At the PBEsol ΔSCF on r²SCAN+rVV10 geometries level, an O atom (in C9H21O3Ti; bonded to C and Ti; accepting an H bond from N; one of 3 alike) of the adsorbed product of the step N-H* + Ti(OiPr)4 → N-Ti(OiPr)3* + iPrOH on TiN(111), with a full layer of NH in the places of the next N (coverage 1.08 per nm²) (remark: its lab check passed, but had no case like this; an idealized termination; the product may have lower forms; the hole is probably overscreened in this small cell) shows an O 1s binding energy (referenced to the Fermi level, calibrated to one measured line) of 532.10 eV.
According to HSE06 ΔSCF on r²SCAN geometries, a vacancy of P in zinc-blende GaP (space group F-43m) (charge +3, atom: Ga with 3 P at 2.29 Å, 2.9 Å from the defect) (remark: such values missed their lab check, which had only other elements; one k-point can split like atoms by about 0.3 eV) has a Ga 2p core-level shift relative to the perfect crystal of 1.50 eV.
According to harmonic transition-state theory on r²SCAN+rVV10//rev-vdW-DF2, the reaction Sc(Me-amd)Cp2* → Sc(CH3NC(CH3)NCH2)Cp2* + H* on Al/Sc-terminated Al3Sc(111) precovered with 3.4 C2H5 per nm² (2.03 nm² cell, Me-amd: N,N'-dimethylacetamidinate) (remark: the same calculation in rev-vdW-DF2 missed its lab check on clean surfaces' barriers; may be too fast, as any rise to the separated fragments isn't counted) has a log10(k_f/s⁻¹) at 200 °C of -1.5, a log10(k_f/s⁻¹) at 300 °C of 0.9, a log10(k_f/s⁻¹) at 400 °C of 2.6 and a log10 of the unblocked reaction probability per gas-surface encounter at 300 °C (no blocking by the layer) of -11.5.
At the r2SCAN meta-GGA level, interstitial H near the interface of HfO₂/SiO₂ on Si(001) (0.5 Å into the amorphous SiO2 from interface 4, the lower (001) face of Si against SiO2, bonded to 1 O at charge +1, bonded to 1 Si at charge -1) (remark: one site in one model; shallow levels aren't counted; its depth differs with its charge) shows a stable charge state q for E_F = E_V (Si) of 1 e and an equilibrium charge state at E_F = E_C in Si of -1 e.